{"compound": "one CO molecule on free-standing monolayer h-BN with a ten-atom hole (two fused rings) whose 8 rim atoms each carry one H", "system": "the relaxed defect's two sides differ, and one is called the upper", "method": "r2SCAN+rVV10", "ΔE_ZPE from the free gas to the transition state for permeation [eV]": 0.024}